First-principles data

DFT (r2SCAN) gives the 24 Ga atoms in amorphous In-Ga mixed oxide with a molar In-to-Ga ratio of 2:1 (defect-free, melt-quenched sample 8) (remark: not checked against measurements; a learned potential made the glass) a standard deviation of per-atom Ga 1s binding-energy shifts in the initial-state approximation of 0.20 eV, a lowest initial-state Ga 1s core-level shift (CLS) with respect to the mean binding energy of -0.38 eV and a highest initial-state Ga 1s binding energy minus the mean for the same atoms of 0.67 eV.